Task: estimate the DFT-HSE06 result for SrRh2O4 in Pnma.
Answer: theoretical band gap Eg 2.5 eV

Q: What does DFT-HSE06 give for ordered Hf0.25Zr0.75O2 in I-42m, tetragonal?
A: The theoretical band gap Eg is 5.8 eV.

Q: What does PBE0 give for double perovskite Ba2LuTaO6?
A: The theoretical smallest direct band-gap energy Eg,dir is 5.83 eV, the theoretical band gap with SOC is 5.75 eV, the ρ is 8.19 g cm⁻³ and the decomposition energy (negative if stable) is -77 meV atom⁻¹.

Task: estimate the r2SCAN+rVV10 with the gap of HSE06, with independent particles result for Hg3Mo8Se16 in P-3m1.
Answer: largest principal refractive index at 1550 nm 3.82

Task: estimate the Boltzmann equation in r2SCAN result for Rb4Si5O12 in P42/n, tetragonal (temperature: 300).
Answer: κl,avg at T = 300 K (r²SCAN) 1.73 W/m·K, 300 K lattice thermal conductivity (LTC) in the lowest-κ direction from r2SCAN Boltzmann transport calculations 1.23 W/m·K, ratio of maximum to minimum directional lattice thermal conductivity at 300 K from the Boltzmann transport equation with the r2SCAN functional 2.22, mean relative phonon linewidth at 300 K (BTE, r2SCAN) 2.70 % and r2SCAN BTE coherent share of κ_lat at 300 K 16.00 %

Task: estimate the r2SCAN+rVV10 result for AlGe2Si2As in Pmn21, orthorhombic.
Answer: ρ 3.87 g cm⁻³, decomposition energy (negative if stable) 26 meV atom⁻¹ and cohesive energy of the solid 4.27 eV atom⁻¹

Task: estimate the DFT-r2SCAN result for Cu7Be6 in R-3m, rhombohedral.
Answer: E_f -0.1 eV atom⁻¹

Task: estimate the r2SCAN+rVV10 result for BiAsSe3 in Pnma.
Answer: E_f -0.2 eV atom⁻¹

Q: What does BSE on r2SCAN give for Be2ClF7 in Cc, monoclinic?
A: The chlorine K-edge XANES linear dichroic signal is 2.10 Mb and the Bethe-Salpeter exciton binding energy Eb of the first Cl 1s absorption peak is 7.0 eV.

Q: What does strained cells' stresses (r2SCAN+rVV10) give for KGaSb4 in Pnma, orthorhombic (temperature: 600, bands: hse06, carriers: electrons, doping: 19)?
A: The longitudinal modulus CL as entered in AMSET is 51 GPa.

Q: What does DFT-r2SCAN give for the (0001) face of LaSm2Th4N7 in P63/mmc, hexagonal?
A: The E_vac − EF is 3.7 eV.

Q: What does DFT-r2SCAN give for Li2Mg7H8Te4 in I-4, tetragonal?
A: The net magnetic moment μ is 0.0 μB/atom.

Q: What does DFT-r2SCAN give for TiTaWSb in Pmmm, orthorhombic?
A: The bulk elastic modulus is 198 GPa.

Q: What does r2SCAN+U give for BaMnFeF7 in P21/c?
A: The shear modulus μ is 21 GPa and the E-modulus is 56 GPa.

Task: estimate the DFT-PBEsol result for Na3C6S in P21/m, monoclinic.
Answer: theoretical band gap Eg 0.0 eV

Q: What does DFT-r2SCAN give for the (11-24) surface of TaMoAs2 in P-6m2?
A: The E_vac − EF is 4.2 eV.

Q: What does DFT-r2SCAN give for ZnBe3Te4 in P-43m?
A: The r2SCAN-calculated ε_inf is 7.11.

Task: estimate the DFT-r2SCAN result for Hf2ONCl2 in R3m, rhombohedral.
Answer: ρ 7.18 g cm⁻³, decomposition energy (negative if stable) 110 meV atom⁻¹, cohesive energy of the solid 6.19 eV atom⁻¹ and electronic density of states at the Fermi level N(EF) 0.19 per eV per atom

Q: What does DFT-r2SCAN give for Zr2B2N in R-3m?
A: The bulk elastic modulus is 250 GPa.

Q: What does DFT-r2SCAN give for the (110) face of Ni2Cu4Ga6Al3 in P4/mmm, tetragonal (spin-restricted)?
A: The E_vac − EF is 4.7 eV.

Q: What does r2SCAN+rVV10 give for NaYCd2Te2Se2 in P-3m1, trigonal?
A: The bulk elastic modulus is 40 GPa.

Q: What does DFT-HSE06 give for Cu3VSeS3 in Pmn21, orthorhombic?
A: The theoretical smallest direct band-gap energy Eg,dir is 1.28 eV and the theoretical band gap with SOC is 0.94 eV.

Q: What does DFT-HSE06 give for YMg4Al7C8 in P3m1, trigonal?
A: The V/N is 12 Å³/atom.

Q: What does r2SCAN+rVV10 give for the (110) face of γ-Li3PS4?
A: The surface formation energy is 0.3 J m⁻².